Calculated properties

boron nitride (BN) (space group F4̄3m, cubic), Cl on the N site (ClN), defect charge of +2
functional: PBEsol
remark: from a small supercell, whose images affect the defect strongly
onsite force constant Φ_ii of the chlorine atom along any direction: 27.5 eV/Å²

zinc-blende AlP (space group F-43m), Cl on P's site, charge +2
functional: PBEsol
onsite force constant Φ_ii of the chlorine atom along any direction: 2.3 eV/Å²

c-indium oxide, Cl on the O site (ClO), defect charge of +1
functional: r2SCAN
smallest eigenvalue of the on-site force-constant matrix of Cl: 5.9 eV/Å²
middle eigenvalue of the on-site force-constant matrix of Cl: 6.7 eV/Å²
on-site force constant of Cl along the stiffest direction: 17.6 eV/Å²

silicon-I, substitutional Cl (ClSi), defect charge of +1
functional: r2SCAN
remark: rough, as its electronic state depends on the k-points; rough, as an atom is too loosely held to be harmonic; its structure depends on the supercell's size
smallest eigenvalue of the on-site force-constant matrix of Cl: 1.1 eV/Å²
middle eigenvalue of the on-site force-constant matrix of Cl: 1.1 eV/Å²
on-site force constant of Cl along the stiffest direction: 4.0 eV/Å²

diamond (carbon), substitutional Cl (ClC), +2 charge state with 1 unpaired e⁻
functional: HSE06
remark: from a small supercell, whose images affect the defect strongly; the force constants are rough
smallest eigenvalue of the on-site force-constant matrix of Cl: 28.2 eV/Å²
middle eigenvalue of the on-site force-constant matrix of Cl: 33.6 eV/Å²
on-site force constant of Cl along the stiffest direction: 33.6 eV/Å²

3C-SiC (space group F-43m), Cl on C's site, charge +1
functional: PBEsol
remark: from a small supercell, whose images affect the defect strongly
onsite force constant Φ_ii of the chlorine atom along any direction: 9.0 eV/Å²

wurtzite gallium nitride (space group P6₃mc, hexagonal), Cl on the N site (ClN), defect charge of +2
functional: r2SCAN
smallest eigenvalue of the on-site force-constant matrix of Cl: 9.2 eV/Å²
middle eigenvalue of the on-site force-constant matrix of Cl: 9.3 eV/Å²
on-site force constant of Cl along the stiffest direction: 9.3 eV/Å²

wurtzite beryllium oxide (space group P6₃mc, hexagonal), Cl on the O site (ClO), defect charge of +1
functional: HSE06
smallest eigenvalue of the on-site force-constant matrix of Cl: 18.1 eV/Å²
middle eigenvalue of the on-site force-constant matrix of Cl: 18.7 eV/Å²
on-site force constant of Cl along the stiffest direction: 18.7 eV/Å²